surface dissociation step CH$_2$CCHCCH* + * → CHCCHCCH* + H* on Al/Ir-terminated IrAl(110) by harmonic transition-state theory on r2SCAN+rVV10//rev-vdW-DF2 (remark: the same calculation in rev-vdW-DF2 missed its lab check on barriers) → log10 of the forward rate coefficient in s⁻¹ at 200 °C 9.3, log10 of the forward rate coefficient in s⁻¹ at 300 °C 10.0, log10 of the forward rate coefficient in s⁻¹ at 400 °C 10.5, log10 of the reverse rate constant in s⁻¹ at 300 °C, per site at unit coverages 7.0, log10 of the reactive sticking coefficient at 300 °C 0.0
splitting of Ti(NH$_3$)F$_3$* into TiF$_3$* + NH$_3$* on the mixed nitrogen/titanium-terminated TiN(100) surface by harmonic transition-state theory on rev-vdW-DF2 (remark: this method missed its lab check on barriers) → log10 of the forward rate coefficient in s⁻¹ at 200 °C 4.6, log10 of the forward rate coefficient in s⁻¹ at 300 °C 6.2, log10 of the forward rate coefficient in s⁻¹ at 400 °C 7.3, log10 of the reverse rate constant in s⁻¹ at 300 °C, per site at unit coverages 8.9
reaction RuCp2* + O* → Ru(Cp)* + cyclo[CH(O)CHCHCHCH]* on Ru(0001) by harmonic transition-state theory on rev-vdW-DF2 (remark: this method missed its lab check on barriers; the path may rise further; only an estimate, as no saddle converged) → log₁₀(k$_1$/s⁻¹), forward step, per site with θ = 1 for each adsorbed reactant, T = 200 °C -0.5, log₁₀(k$_1$/s⁻¹), forward step, per site with θ = 1 for each adsorbed reactant, T = 300 °C 1.7, log₁₀(k$_1$/s⁻¹), forward step, per site with θ = 1 for each adsorbed reactant, T = 400 °C 3.3, log10 of the reverse rate constant in s⁻¹ at 300 °C, per site at unit coverages -5.3
the reaction SiI2OCH(CH2N(CH3)2)(CH3)* → dmap* + SiI2* on Ni/Si-terminated NiSi(111), dmap: 1-dimethylamino-2-propoxide by harmonic transition-state theory on r2SCAN+rVV10//rev-vdW-DF2 (remark: the same calculation in rev-vdW-DF2 missed its lab check on barriers) → log10 of the forward rate coefficient in s⁻¹ at 200 °C 6.3, log10 of the forward rate coefficient in s⁻¹ at 300 °C 7.4, log10 of the forward rate coefficient in s⁻¹ at 400 °C 8.2
the reaction Mo(NH2)Cl5* → Mo(NH)Cl5* + H* on Mo/N-terminated β-Mo2N(001) by harmonic transition-state theory on r2SCAN+rVV10//rev-vdW-DF2 (remark: the same calculation in rev-vdW-DF2 missed its lab check on barriers; may include the slab's own magnetism) → log10 of the forward rate coefficient in s⁻¹ at 200 °C -0.4, log10 of the forward rate coefficient in s⁻¹ at 300 °C 2.1, log10 of the forward rate coefficient in s⁻¹ at 400 °C 3.8, log10 of the reverse rate constant in s⁻¹ at 300 °C, per site at unit coverages 3.6
SiClCH3* → CH3* + SiCl* on Si-terminated NiSi2(111) by harmonic transition-state theory on optB88-vdW//rev-vdW-DF2 (remark: the same calculation in rev-vdW-DF2 missed its lab check on barriers) → log10 of the forward rate coefficient in s⁻¹ at 200 °C -1.8, log10 of the forward rate coefficient in s⁻¹ at 300 °C 0.7, log10 of the forward rate coefficient in s⁻¹ at 400 °C 2.4, log10 of the reverse rate constant in s⁻¹ at 300 °C, per site at unit coverages -0.7
TaN(10$\bar{1}$1) surface reaction N(CH$_3$)$_2$* → CH$_3$NCH$_2$* + H* (ε phase, N-terminated slab) by harmonic transition-state theory on optB88-vdW//rev-vdW-DF2 (remark: the same calculation in rev-vdW-DF2 missed its lab check on barriers) → log10 of the forward rate coefficient in s⁻¹ at 200 °C 3.4, log10 of the forward rate coefficient in s⁻¹ at 300 °C 5.0, log10 of the forward rate coefficient in s⁻¹ at 400 °C 6.1, log10 of the reverse rate constant in s⁻¹ at 300 °C, per site at unit coverages -4.6
reaction MoCp(CO)2* → Mo(CO)2* + (Cp)* on Mo(321) by harmonic transition-state theory on optB88-vdW//rev-vdW-DF2 (remark: the same calculation in rev-vdW-DF2 missed its lab check on barriers; the saddle has no imaginary mode on a rigid slab; the barrier may be too low, as DFT didn't follow the whole path; the saddle is mainly another motion than the bond's breaking) → log10 of the forward rate coefficient in s⁻¹ at 200 °C 10.0, log10 of the forward rate coefficient in s⁻¹ at 300 °C 10.5, log10 of the forward rate coefficient in s⁻¹ at 400 °C 10.9, log10 of the reverse rate constant in s⁻¹ at 300 °C, per site at unit coverages 5.7